First-principles data

Task: estimate the r2SCAN+D3(BJ) result for the (110) face of ZrSrO₃ (No. 15) (thickness t = 11.1 Å).
Answer: surface energy 1.85 J/m2

Q: What does DFT-LDA give for the (100) surface of CaRu2GeAs (I4mm) (8.4 Å film) (remark: doubtful: it includes the strain energy of another functional's geometry)?
A: The surface energy is 1.92 J/m2.

Q: What does DFT (PBEsol) give for the (100) face of InLi₂SbSe₄ (No. 119) (thickness t = 5.6 Å)?
A: The surface energy is 0.18 J/m2.

Q: What does SevenNet-l3i5 (machine-learned potential) give for the (010) face of Cu₅Ag (No. 65) (thickness t = 16.4 Å)?
A: The surface energy is 1.60 J/m2.